Computed values

crystal & space group & theory & volume per atom [Å³ per atom] \\
\hline
intermetallic Au3Al & #71 & r2SCAN+rVV10 & 16.7 \\